At the MS2 level, wurtzite ZnSe (P63mc) (started as wurtzite) (remark: doubtful: it includes the strain energy of another functional's geometry) shows an energy relative to the P63mc (form 1) structure of 3.49 meV/atom. At the PET-OMAD-S (machine-learned potential) level, zinc telluride (P6_3/mmc) shows an energy relative to the P63mc (form 1) structure of 259.5 meV/atom.